First-principles data

half-Heusler HfIrSb, free carriers (electrons) | r2SCAN + SOC | S (900 K, doping 1e+18 cm⁻³) -513 μV/K | S (900 K, doping 1e+19 cm⁻³) -324 μV/K | S (900 K, doping 1e+20 cm⁻³) -188 μV/K | S (900 K, doping 1e+21 cm⁻³) -168 μV/K
trigonal CaMg₂P₂ (P-3m1), p-type conduction | r2SCAN + SOC | S (900 K, doping 1e+18 cm⁻³) 662 μV/K | S (900 K, doping 1e+19 cm⁻³) 465 μV/K | S (900 K, doping 1e+20 cm⁻³) 280 μV/K | S (900 K, doping 1e+21 cm⁻³) 132 μV/K
cubic Cs₂MgFe(CN)₆ (Fm-3m), p-type conduction | r2SCAN + SOC | S (900 K, doping 1e+18 cm⁻³) 838 μV/K | S (900 K, doping 1e+19 cm⁻³) 640 μV/K | S (900 K, doping 1e+20 cm⁻³) 441 μV/K | S (900 K, doping 1e+21 cm⁻³) 242 μV/K
cubic ordered In₀.₁₂₅Ga₀.₈₇₅Sb (F-43m), p-type conduction | HSE06 + SOC | S (900 K, doping 1e+18 cm⁻³) 63 μV/K | S (900 K, doping 1e+19 cm⁻³) 338 μV/K | S (900 K, doping 1e+20 cm⁻³) 175 μV/K